Calculated properties

## WSeS/MoTeS van der Waals heterostructure
r²SCAN+rVV10 with HSE06 band edges results
conduction band lineup (WSeS measured from MoTeS): 0.726 eV

## 1L phosphorene contacted by Y(101̄0)
r²SCAN+rVV10 results
remark: the sheet didn't stay whole
unrelaxed separation energy per unit area: 3.831 J m⁻²
vertical separation d_z at the interface: 1.814 Å
contact work function: 3.457 eV
shift of the vacuum level caused by the 2D overlayer: 1.272 eV

## orthorhombic PtSi(101)/cubic PbS(111) junction
r²SCAN+rVV10 results
remark: this method failed a lab check: work of separation
separation work: 0.74 J m⁻²

## tetragonal AgInSe₂(110)/tetragonal AlInAs₂(100) [zincblende (110)] heterostructure
HSE06 results
remark: not checked against measurements
valence band lineup (AgInSe₂ measured from AlInAs₂): -0.56 eV
conduction band lineup (AgInSe₂ measured from AlInAs₂): -1.09 eV

## NiTeSe bilayer
r²SCAN+rVV10 results
remark: this method failed a lab check: work of separation
interfacial work of separation: 0.638 J m⁻²

## rhombohedral FeBO₃(0001) with a pyrite-type PdSb₂(111) overlayer
r²SCAN+rVV10 with HSE06 band edges results
remark: this method failed a lab check: a barrier's change between two metals on one substrate
Schottky barrier height for electrons: 0.99 eV
Schottky barrier height for holes: 2.75 eV

## orthorhombic Ag₃Sn(001)/tetragonal CdZnTe₂(001) [zincblende (100)] junction
r²SCAN+rVV10 results
d_min (film–substrate): 2.62 Å
interface dipole: -0.15 eV

## YOI/PbBi₂Te₄ van der Waals heterostructure
r²SCAN+rVV10 with HSE06 band edges results
remark: this method failed a lab check: barrier for holes
valence band lineup (PbBi₂Te₄ measured from YOI): 1.321 eV

## IrSn₂/4H-SiC(0001)
r²SCAN with HSE06 band edges results
remark: this method failed its lab check
Schottky barrier height for electrons: 1.50 eV
Schottky barrier height for holes: 1.64 eV

## orthorhombic Ge₂ON₂(110)/sulvanite-type Cu₃VSe₄(110) heterostructure
r²SCAN+rVV10 with HSE06 band edges results
valence band lineup (Ge₂ON₂ measured from Cu₃VSe₄): -1.70 eV
conduction band lineup (Ge₂ON₂ measured from Cu₃VSe₄): 1.07 eV

## matlockite-type PbBrF(001)/hexagonal InGaO₃(112̄0) junction
r²SCAN+rVV10 results
separation work: 0.51 J m⁻²
d_min (film–substrate): 2.77 Å
interface dipole: -0.38 eV

## IrNiTe₄ bilayer
r²SCAN+rVV10 results
normal stiffness: 101.4 GPa/nm
k_s: 27.1 GPa/nm
spacing between the closest atomic planes of the two layers: 2.605 Å

## TaNi2 on GaN(000-1)
r2SCAN results
interfacial energy: 1.20 J m⁻²

## MoNi₄/Si(100)
r2SCAN results
interfacial energy: -0.25 J m⁻²

## As substituting for Ge at the interface between GeO₂ and the Ge(111) substrate, impurity sheet density 1.79×10¹⁴ cm⁻²
r2SCAN results
remark: a nearly equal site gives another shift; includes band bending; an idealized interface; this method failed its lab check
dopant-induced potential step at the GeO₂/Ge interface (positive when GeO₂ bands rise relative to Ge): -0.65 eV

## hydrogen in an interstitial site at the interface of a CoSi₂(111) film on Si(111) with type-B orientation, impurity sheet density 1.95×10¹⁴ cm⁻²
HSE06 results
remark: a lone dopant may differ; an idealized interface; the same calculation in r2SCAN failed its lab check
ΔΦ_Bn (doped − undoped): 0.23 eV